Simulation summary

Within r2SCAN+rVV10, the reaction [C4H9S]* + HfCp2Me2 → Me* + [C4H9S]Hf(C5H5)2Me (HfCp2Me2 = bis(cyclopentadienyl)dimethylhafnium) at a full inhibitor layer of butanethiol (bound by BuSH + OH* → C4H9S* + H2O; 3.3 per nm²), less one molecule per cell, on amorphous HfO2 with 6.7 OH per nm² (1.19 nm² cell) (remark: an unconfirmed saddle; one patch of a glass that a learned potential made) is found to have a reacting Hf-S distance at the transition state (shorter of two) of 2.88 Å, a reacting Hf-S distance at the transition state (longer of two) of 2.97 Å, a reacting C-Hf distance at the transition state (shorter of two) of 2.51 Å and a reacting C-Hf distance at the transition state (longer of two) of 2.57 Å.